Calculated properties

r2SCAN run on cubic W (Pm-3n, No. 223), iridium interstitial migration (remark: not checked against measurements) finished: solution energy at the highest saddle (against bulk Ir) = 7.51 eV
RPBE on r2SCAN geometries run on hexagonal TaN (P-62m, No. 189), titanium interstitial migration (remark: not checked against measurements; may not be converged with the cell's size) finished: solution energy at the highest saddle (against bulk Ti) = 9.06 eV